Simulation summary

compound & method & remark & calculated gap without tail states [eV] \\
\hline
amorphous silicon-arsenic-tellurium-selenium (9 at.% Si, 34 at.% As, 17.1 at.% Te and 39.9 at.% Se) & DFT-HSE06 & a learned potential made the glass & 1.947 \\
amorphous silicon-tellurium-selenium (20 at.% Si, 70.4 at.% Te and 9.6 at.% Se) & DFT-HSE06 & a learned potential made the glass & 1.680 \\
amorphous germanium-sulfur (19 at.% Ge and 81 at.% S) & DFT-HSE06 & a learned potential made the glass & 3.298 \\
amorphous germanium-tellurium-selenium (26 at.% Ge, 37 at.% Te and 37 at.% Se) & DFT-HSE06 & a learned potential made the glass & 1.623 \\
amorphous Ge28Si9Se63 & DFT-HSE06 & a learned potential made the glass & 2.299 \\
amorphous germanium-silicon-tellurium (28 at.% Ge, 20 at.% Si and 52 at.% Te) & r2SCAN+D3 & a learned potential made the glass & 1.146 \\
amorphous Ge20S53.6Se26.4 & DFT-HSE06 & a learned potential made the glass & 2.880 \\
amorphous germanium-tellurium-sulfur (30 at.% Ge, 11.2 at.% Te and 58.8 at.% S) & DFT-HSE06 & a learned potential made the glass & 2.542 \\
amorphous germanium-silicon-arsenic-tellurium-selenium (12 at.% Ge, 9 at.% Si, 20 at.% As, 19.5 at.% Te and 39.5 at.% Se) & DFT-HSE06 & a learned potential made the glass & 1.932 \\
amorphous As36Ge12Te52 & DFT-HSE06 & a learned potential made the glass & 1.367 \\
amorphous gallium-arsenic-selenium-sulfur (13 at.% Ga, 33 at.% As, 12.4 at.% Se and 41.6 at.% S) & DFT-HSE06 & a learned potential made the glass & 2.268 \\
amorphous germanium-arsenic-tellurium-selenium (11 at.% Ge, 47 at.% As, 16.4 at.% Te and 25.6 at.% Se) & DFT-HSE06 & a learned potential made the glass & 1.765 \\